First-principles data

With r2SCAN, we obtain for Nb4MnRh5 in P4/mmm a bulk modulus K of 218 GPa.
With r2SCAN, we obtain for V2Ir3Pt3 in Pm a bulk modulus K of 302 GPa.
Calculations on tetragonal lanthanum iridium gallium silicide La2Ir3GaSi4 in P-4m2 with r2SCAN yield a bulk modulus K of 151 GPa.
With r2SCAN, we obtain for orthorhombic intermetallic Nb2IrZn in Pmmm a bulk modulus K of 208 GPa.
Calculations on orthorhombic scandium tungsten carbide Sc5W2C7 in Cmmm with r2SCAN yield a bulk modulus K of 183 GPa.
With r2SCAN, we obtain for tetragonal yttrium scandium aluminum carbide YSc2AlC in P4/mmm a bulk modulus K of 97 GPa.
Calculations on triclinic C4H6FKN2O6S in P-1 with r²SCAN+rVV10 yield a bulk modulus K of 23 GPa.
With r2SCAN, we obtain for orthorhombic intermetallic Ca2Mg5Au3 in Cmc2_1 a bulk modulus K of 53 GPa.
With r2SCAN, we obtain for rhombohedral intermetallic Ca4MgZn3 in R-3m a bulk modulus K of 33 GPa.
With r2SCAN, we obtain for tetragonal intermetallic MgNi2Al in P4/mmm a bulk modulus K of 125 GPa.
Calculations on triclinic CuC3N7H4 in P-1 with r²SCAN+rVV10 yield a bulk modulus K of 19 GPa.
With r²SCAN+rVV10, we obtain for monoclinic PtSe2O5 in C2/c a bulk modulus K of 28 GPa.
Calculations on monoclinic barium silver zinc fluoride BaAgZnF6 in C2 with r2SCAN yield a bulk modulus K of 56 GPa.
With r2SCAN, we obtain for orthorhombic lutetium nickel germanide Lu3Ni2Ge3 in Cmcm a bulk modulus K of 112 GPa.
With r²SCAN+rVV10, we obtain for hexagonal W3MoTe6Se2 in P-6m2 a bulk modulus K of 43 GPa.
Calculations on monoclinic intermetallic W2Ni8Pt in C2/m with r2SCAN yield a bulk modulus K of 249 GPa.
Calculations on tetragonal intermetallic LaSc5In4 in P4/mmm with r2SCAN yield a bulk modulus K of 59 GPa.
With r2SCAN, we obtain for SrLa2O4 in Pnma a bulk modulus K of 86 GPa.
With r²SCAN+rVV10, we obtain for C28H26Mn2N4O10 in P-1 a bulk modulus K of 22 GPa.
With r2SCAN, we obtain for orthorhombic intermetallic V4Mn3Ga in Pmmm a bulk modulus K of 97 GPa.
Calculations on LaPtSi2 in Cmcm with r2SCAN yield a bulk modulus K of 125 GPa.
Calculations on hexagonal cesium lead sulfide Cs6PbS4 in P6_3mc with r²SCAN+rVV10 yield a bulk modulus K of 17 GPa.
Calculations on CsCl-type HoRh with r2SCAN yield a bulk modulus K of 125 GPa.
With r2SCAN, we obtain for hexagonal lanthanum chromium carbide La12Cr5C15 in P-62m a bulk modulus K of 100 GPa.